DFT results

According to r2SCAN+U, NaFeF4 (I41/a) has an energy gain of the FM state over the most stable alternative spin configuration of -10 meV per magnetic atom.
According to r²SCAN, CoB₂O₄ (Imm2, no. 44) has an energy gain of the FM state over the most stable alternative spin configuration of -35 meV per magnetic atom.